We ran HSE06 on ordered CuIn0.5Ga0.5Se0.5Te1.5 in P1, triclinic (pressurized to 6 GPa) and found that its lowest optical phonon at the zone centre (negative if imaginary) is 45.08 cm⁻¹.
When TiCo4Ga in F-43m, cubic (cell parameters taken from LuCo4Ga) is calculated with PBEsol (remark: doubtful), the lowest optical phonon at the zone centre (negative if imaginary) is 78.79 cm⁻¹.
When Ta4W in I4/m, tetragonal is calculated with EAM (force field), the lowest optical phonon at the zone centre (negative if imaginary) is 106.8 cm⁻¹.
When SrCa2Al in P4mm, tetragonal is calculated with HSE06, the lowest optical phonon at the zone centre (negative if imaginary) is 85.74 cm⁻¹.
When ScCo2Al in Fm-3m (on the lattice of ScCo2Sn) is calculated with HSE03 (remark: doubtful), the lowest optical phonon at the zone centre (negative if imaginary) is 131.4 cm⁻¹.
We ran PBEsol on Au3Cu5 in Cmmm (+2.4% biaxial strain in the (001) plane, other dimensions held) and found that its lowest optical phonon at the zone centre (negative if imaginary) is 62.28 cm⁻¹.
When AuPbAs in P3m1, trigonal (cell parameters taken from AuSnAs) is calculated with PET-OMAD-S (machine-learned potential), the lowest optical phonon at the zone centre (negative if imaginary) is 89.29 cm⁻¹.
We ran PBEsol on Cs2RuO2Cl4 in I4/mmm, tetragonal (remark: doubtful: two programs disagree under PBEsol) and found that its lowest optical phonon at the zone centre (negative if imaginary) is -111.1 cm⁻¹.